We ran r2SCAN+rVV10 on Ba3As2S8 [P-3m1, trigonal] and found that its E_hull is 16 meV atom⁻¹, its atomisation energy per atom is 4.19 eV/atom and its D_calc is 3.95 g cm⁻³. We ran DFT-r2SCAN on SrWON2 [P21/c, monoclinic] and found that its E_hull is 15 meV atom⁻¹, its atomisation energy per atom is 6.03 eV/atom, its D_calc is 8.11 g cm⁻³ and its formation energy per atom including spin-orbit coupling is -1.577 eV/atom.